bare W(110) against amorphous Si$_3$N$_4$ having 4.3 NH$_2$ and 4.3 NH sites per nm², initial uptake of tetrakis(dimethylamido)hafnium after the inhibitor HCOOH (100 Pa; a full layer wherever it stays), precursor partial pressure 10 Pa; transition-state theory on optB88-vdW//r2SCAN+rVV10 (no better than guessing on published processes) (remark: r2SCAN+rVV10 missed its lab check on sticking probabilities; first steps on ideal surfaces, not a film's selectivity; one patch of a glass that a learned potential made; the slab has a lower form; this approach missed its lab check on selectivity; uptake on Si3N4 is rough; uptake on W(110) may be too high); orders of magnitude by which uptake on W(110) is faster than on Si$_3$N$_4$ at 150 °C: -7.3; orders of magnitude by which uptake on W(110) is faster than on Si$_3$N$_4$ at 250 °C: -6.4